Calculated properties

Within r²SCAN, ThSb2 [P4/nmm, No. 129] is found to have a formation energy from the elements of -0.93 eV per atom.

Within PBE, Pd2MnSn [P4/mmm] is found to have a formation energy from the elements of -0.29 eV per atom.

Within HSEsol, BaZnSe2 [I-42d, No. 122] is found to have a formation energy from the elements of -1.49 eV per atom.

C15 Laves phase BaPd2 [Fd-3m] was studied in r²SCAN, where its formation energy from the elements equals -0.65 eV per atom.

Within PBE, ScZrPt [Fddd] is found to have a formation energy from the elements of -0.81 eV per atom.

Within r²SCAN, Ti3O [P6322, No. 182] is found to have a formation energy from the elements of -1.51 eV per atom.

CaSiN2 [P3121, No. 152] was studied in r²SCANh, where its formation energy from the elements equals -1.45 eV per atom.

Li3BF2 [P-6m2, No. 187] was studied in r²SCAN+rVV10, where its formation energy from the elements equals -2.06 eV per atom.

NaCaAl4 [P63mc] was studied in r²SCAN, where its formation energy from the elements equals -0.16 eV per atom.

Within optB86b-vdW, ThNF [R-3m, No. 166] is found to have a formation energy from the elements of -2.99 eV per atom.

Within r²SCAN+rVV10, Sr2PtSe [Fm-3m, No. 225] is found to have a formation energy from the elements of -1.37 eV per atom.

Within r²SCAN, KLuS2 [P63/mmc] is found to have a formation energy from the elements of -2.13 eV per atom.

Within PBE0, eitelite Na2Mg(CO3)2 is found to have a formation energy from the elements of -1.96 eV per atom.

Within r²SCAN+rVV10, SbTe2 [C2/m, No. 12] is found to have a formation energy from the elements of -0.07 eV per atom.

MoAl [P4/nmm] was studied in r²SCAN, where its formation energy from the elements equals -0.25 eV per atom.

Within PBE, LiPt2Al4 [P4/mmm, No. 123] is found to have a formation energy from the elements of -0.86 eV per atom.

Within HSEsol, KCaBi [F-43m, No. 216] is found to have a formation energy from the elements of -0.68 eV per atom.

Within r²SCAN, Pa2InGe2 [P4/mbm] (no spin) is found to have a formation energy from the elements of -0.34 eV per atom.

Al2CrBO6 [P21, No. 4] was studied in r²SCAN+U, where its formation energy from the elements equals -2.92 eV per atom.

Within PBE, V2BO4 [Imm2] is found to have a formation energy from the elements of -2.17 eV per atom.

Rb2PH2 [Cm, No. 8] was studied in r²SCAN, where its formation energy from the elements equals -0.35 eV per atom.

WB5 [P-6m2, No. 187] was studied in PBE, where its formation energy from the elements equals -0.19 eV per atom.

Mn6P2Se3 [R3m, No. 160] was studied in r²SCAN+rVV10, where its formation energy from the elements equals -0.68 eV per atom.

Within r²SCAN, SnTaSe2 [P63/mmc] is found to have a formation energy from the elements of -0.68 eV per atom.

Within r²SCAN+rVV10, CaHgO2 [R-3m, No. 166] is found to have a formation energy from the elements of -1.96 eV per atom.

Within r²SCAN+D4, GaBr3 [P21/c, No. 14] is found to have a formation energy from the elements of -0.92 eV per atom. When GaBr3 (phase not stated) is measured, the formation enthalpy is -92.4 kcal/mol (298 K).

BiInS3 [Pnma, No. 62] was studied in r²SCAN+rVV10, where its formation energy from the elements equals -0.54 eV per atom.

Within r²SCAN, VO [Cmcm] is found to have a formation energy from the elements of -2.20 eV per atom. Measurements on VO (Fm-3m) find a formation enthalpy of -432 kJ/mol, or -2.239 eV/atom (298 K).

Ba2SbI [Fm-3m, No. 225] was studied in HSEsol, where its formation energy from the elements equals -1.53 eV per atom.

CuSnF6 [P-1, No. 2] was studied in PBE, where its formation energy from the elements equals -2.08 eV per atom.

Within LDA, rock-salt CeN is found to have a formation energy from the elements of -1.69 eV per atom. Measurements on it find a formation enthalpy of -340.2 kJ/mol.

Ac2Ni2O5 [Pmmm] was studied in r²SCAN+U, where its formation energy from the elements equals -2.51 eV per atom.